Simulation summary

With r2SCAN meta-GGA, we obtain for an In atom (bonded to 5 O; 3.97 Å from the defect) at an O vacancy (charge +2; the missing O was bonded to 2 Ga and 1 Zn; nearest metals Ga at 2.3 Å, Ga at 2.8 Å, Zn at 3.4 Å and In at 4.0 Å) in underdense amorphous InGaZnO4 of density 5.24 g/cm³ (remark: not checked against measurements; a learned potential made the glass; without the cell's charged background, about 0.2 eV higher per unit of positive charge; with the core hole its sign may differ) an initial-state In 1s binding-energy shift (relative to its element's mean in the defect-free film) of -0.22 eV and an initial-state In 1s binding-energy shift (relative to the same atom without the defect) of 0.13 eV.